At the DFT (r2SCAN) level, ErCo₄B₄ (P4₂/nmc) (remark: 4f levels left out) shows a calculated band gap of 0.00 eV.
At the DFT (r2SCAN) level, AcAlO₃ (P6₃/mmc) shows a calculated band gap of 4.62 eV.